Simulation summary

r2SCAN+SOC run on RuN2 (Pnnm), (001) surface, 6.7 Å film finished: surface energy per unit area = 1.62 J m⁻²
vdW-DF2 run on trigonal VRe2O8 (No. 164) finished: mean atomic volume = 16.5 Å3/atom
PET-MAD-S 1.6 (machine-learned potential) run on monoclinic NaGaTe2 (No. 12) finished: mean atomic volume = 27.6 Å3/atom
PBEsol run on triclinic Cs2H2SSe (No. 2) (remark: doubtful) finished: directionally averaged hole effective mass (harmonic mean) = 1.011 m_e
r²SCAN run on rhombohedral iridium trifluoride (IrF3) (No. 167), (11-20) facet, 7.4 Å thick film finished: surface energy per unit area = 1.41 J m⁻²
optB88-vdW run on tetragonal V3Al (No. 123), Ta_V (9-fold site), 8.33% Ta-doped finished: DOS within ~0.4 eV of E_F = 0.864 states/eV per atom
SOGGA run on monoclinic In5Ga2Sn4 (No. 12) finished: DOS within ~0.4 eV of E_F = 0.476 states/eV per atom
r²SCAN run on orthorhombic AgCu4Al3 (No. 51), Cd_Ag, 1/4 substitution finished: DOS within ~0.4 eV of E_F = 0.224 states/eV per atom
PBEsol run on rhombohedral Ba4LaRu3O12 (No. 166), Fe_Ru (site 1 of 2), 1/6 substitution (remark: not the ground state; doubtful) finished: DOS within ~0.4 eV of E_F = 0.445 states/eV per atom, spin polarization near the Fermi level = -17.47 %, M_tot per cell = 7.797 μB, highest spin magnetic moment among all atomic sites = 1.100 μB
LDA run on trigonal GaAl5P6 (No. 157), V_Al (q = 0) (site 1 of 2), relative to the pure elements, supercell of 36 atoms (remark: doubtful: it includes the strain energy of another functional's geometry) finished: formation enthalpy = 5.19 eV
PBEsol run on monoclinic RbAgO2 (No. 15) finished: mean atomic volume = 21.6 Å3/atom
HISS run on tetragonal iridium monoboride (IrB) (No. 129) finished: calculated band gap = 0.00 eV
LDA run on galena (lead sulfide) (No. 225), Sb_S, 12.5% Sb-doped (remark: doubtful) finished: M_tot per cell = 0.000 μB, highest spin magnetic moment among all atomic sites = 0.000 μB
r2SCAN+rVV10 run on tetragonal Rb2TeBr4I2 (No. 87), (1 0 1) facet, 6.4 Å thick film finished: calculated band gap = 2.29 eV
SOGGA run on rhombohedral Mg3Ag4Al (No. 166), Mg_Ag (q = 0) (8-fold site), 32-atom host supercell finished: DOS within ~0.4 eV of E_F = 0.257 states/eV per atom
r²SCAN run on MgScRhIn3 (Pmma), Hf substituting for Sc, 1 in 4 finished: unit-cell parameter a = 8.782 Å, lattice constant b = 3.751 Å, c lattice constant = 7.442 Å, average distance from the dopant site to its 11 nearest neighbors = 3.196 Å, change in average atomic volume = -0.697 %